Computed values

compound; symmetry; functional; shear modulus [GPa]; Young's modulus [GPa]
GeIrSe; P21; r²SCAN+rVV10; 95; 236
tetragonal BaIn2Al2; I4/mmm, no. 139; r²SCAN+rVV10; 34; 83
NaCu3Sb2; R-3m; DFT-r2SCAN; 21; 56
monoclinic Rb4IrO4; C2/m, no. 12; DFT-r2SCAN; 15; 39
tetragonal Si3C; P-4m2, no. 115; r²SCAN+rVV10; 94; 228
Ca7Rh20B14; Fmmm; DFT-r2SCAN; 104; 265
MgAgAs-type ScAuSn; -; r²SCAN+rVV10; 53; 135
hexagonal Ca2Co2I; P6_3/mmc, no. 194; DFT-r2SCAN; 26; 66
tetragonal gadolinium molybdate; P-42_1m, no. 113; r²SCAN+U; 31; 79
hexagonal HfRuP; P-62m, no. 189; DFT-r2SCAN; 100; 262
orthorhombic AgMgGaTe3; C222_1, no. 20; DFT-r2SCAN; 16; 42
orthorhombic BaIrIn4; Pmma, no. 51; DFT-r2SCAN; 32; 80
tetragonal Sc2TiPt3; P4/mmm, no. 123; DFT-r2SCAN; 40; 109
hexagonal HfSe; P-6m2, no. 187; DFT-r2SCAN; 83; 207
Ca2Ni9Ga; Cmmm; DFT-r2SCAN; 67; 173
tetragonal FePd2Pt5; I4/mmm, no. 139; DFT-r2SCAN; 77; 208
tetragonal Cu2BeGeSe4; I-4, no. 82; DFT-r2SCAN; 37; 94
Mn3MoS6; P-1; DFT-r2SCAN; 35; 89
Sr2SnSe3F2; Pnma; DFT-r2SCAN; 26; 65
monoclinic Tl5Ag3(P2S6)2; C2/c, no. 15; r²SCAN+rVV10; 10; 26
orthorhombic PbTeSe3; Pnma, no. 62; r²SCAN+rVV10; 17; 42
MgGa8V7O24; P-3m1; r²SCAN+U; 81; 215
LaPd3Se4; Pm-3n; r²SCAN+rVV10; 28; 76
trigonal Mg2Pd3Sb; P-3m1, no. 164; DFT-r2SCAN; 36; 99
orthorhombic MgNi6Ga6; Immm, no. 71; DFT-r2SCAN; 67; 174
LiCu3; I4/mmm; DFT-r2SCAN; 43; 114
LaRuGa3; Pm-3m; r²SCAN+rVV10; 59; 150
trigonal Sn2Sb2Te5; P-3m1, no. 164; DFT-r2SCAN; 17; 42
tetragonal Li2Pd5Te; I4/mmm, no. 139; DFT-r2SCAN; 48; 126
cubic VFe2Be; Fm-3m, no. 225; DFT-r2SCAN; 117; 298
Pd2CuAl4; P4/mmm; DFT-r2SCAN; 53; 141
CaYPd8B2; P6/mmm; DFT-r2SCAN; 55; 147